monoclinic zirconium(IV) oxide (P2_1/c, No. 14), nitrogen atom occupying an oxygen lattice site, charge state -1, 4-fold coordinated O site, C1 symmetry by RPBE at r²SCAN's lattice → mean distance from N to 4 Zr neighbours (for the defect's N) 2.152 Å